crystal	space group	system	theory	remark	calculated band gap [eV]
Nb3Ta8	C2/m, no. 12	(1 1 0) surface, 8.9 Å thin film	HISS	-	0.00
Ruddlesden-Popper Fe2O6Sr3	I4/mmm, no. 139	(1 0 1) surface, 7.5 Å thin film	HSE06	not the ground state	2.13
CaSn2Te3	Immm, no. 71	-	r²SCAN+SOC	-	0.62
Ti2Pd2In	P4/mbm	(100) surface, 14.7 Å film	r²SCAN+SOC	-	0.00
AsCaHMn	P4/nmm, no. 129	(1 0 0) surface, 3.8 Å thin film	HSE06	-	0.00
Ag2CaS2	P-3m1, no. 164	(10-11) surface, 9.5 Å thin film	HSE06	-	2.12
Mg6RhBi2	P-62m	(10-10) surface, 7.0 Å film	PBEsol	-	0.00
AsGa2In2P3	Cm, no. 8	(0 1 0) surface, 10.1 Å thin film	PBEsol	-	1.31
NbInS2	P-6m2	(11-20) surface, 9.8 Å film	r2SCAN	-	0.00
VMo3	Immm	(010) surface, 8.7 Å film	r²SCAN+SOC	-	0.00
AlCo2NiPt2	C2/m, no. 12	-	PBEsol	-	0.00
Al3RuSc3Sn2	P-62m, no. 189	(10-10) surface, 6.0 Å thin film	HSE06	-	0.00